With HSE06, we obtain for Al2NP (Cm, No. 8) (-1% uniaxial strain along [100]) a calculated bandgap of 0.97 eV. With PET-OMat-S+D3(BJ) (machine-learned potential), we obtain for IO2F (Cc, No. 9) (+3% biaxial strain in the (010) plane) (remark: without LO-TO splitting) a maximum zone-center phonon frequency (no LO-TO splitting) of 855 cm-1. With LDA, we obtain for Mg2AuAg intermetallic (Fm-3m, No. 225) (started as Fm-3m) a density of states N(E) averaged over approximately E_F ± 0.2 eV of 0.273 states/eV per atom, a mean Fermi speed of 12.70 10⁵ m/s, a Drude plasma energy ħω_p averaged over directions of 8.193 eV and a product of resistivity and electron mean free path, averaged over directions of 9.555 10⁻¹⁶ Ω m². Calculations on Sr5Te3SSe (Cm, No. 8) with GLLB-SC yield a calculated smallest direct gap of 3.885 eV. With GGA-PBEsol, we obtain for MgScHf (P4/nmm) a volume per atom of 22.2 Å³/atom. With GGA-PBEsol, we obtain for Fe3CoNi2Zn2N2 (Fmmm, No. 69) a volume per atom of 10.2 Å³/atom. With GGA-PBEsol, we obtain for Sb3AlNAs3 (Cm, No. 8) (+1.5% biaxial strain in the (001) plane) a lowest Γ-point phonon frequency excluding acoustic modes (imaginary reported as negative) of 28.60 cm-1. With LDA, we obtain for Sn3Ge8Si (P3m1) (+6.75% shear strain between [11-20] and [0001]) an energy relative to the unstrained structure of 10.46 meV/atom and a τ of 1.915 GPa.